First-principles data

Task: estimate the ωB97X-D3(BJ) result for the TS of the protolysis BHBr<sub>2</sub>(g) + H<sub>2</sub>(g) → BH<sub>2</sub>Br(g) + HBr(g) (reaction path with spin multiplicity 1).
Answer: length of the forming H–Br bond 1.63 Å and Mayer bond order of the developing hydrogen–bromine bond 0.51

Task: estimate the ωB97X-D3(BJ) result for the reactant-complex minimum on the gas-phase potential energy surface for the protolysis ScBr<sub>3</sub> + HN(CH<sub>3</sub>)<sub>2</sub> → Sc(N(CH<sub>3</sub>)<sub>2</sub>)Br<sub>2</sub> + HBr (total electron spin 0).
Answer: H-Br bond distance (bond that forms during the reaction) 3.54 Å and H-Br Mayer bond order (bond formed by the reaction) 0.00